[GGA-PBEsol] Cs2NaIrCl6 (P-3m1), O substituting for Cl, 1 in 18: net μ_spin per cell = 1 μ_B, maximum site-projected spin moment = 0.428 μ_B
[r²SCAN] Rh2As2TeSe (P21): ΔE_f = -0.59 eV per atom